TiO2 (space group Pca21, no. 29), at a pressure of 6 GPa
functional: GFN1-xTB (tight binding)
ΔH relative to the CaF₂-type structure: -404.0 meV/atom

HfO2 (space group P42/nmc, no. 137), at a pressure of 9 GPa
functional: DFT (r2SCAN)
ΔH relative to the CaF₂-type structure: -19.60 meV/atom